* AsMg$_2$Na$_2$Sb [Pmma], 1 + 1 superlattice: GGA-PBEsol mass per unit volume 3.236 g/cm3, mean nearest-neighbor separation 2.848 Å, unit cell dimension a 6.375 Å, b-axis lattice constant 6.350 Å, unit-cell edge length c 7.385 Å, average distance between As and its 9 nearest neighbours 3.036 Å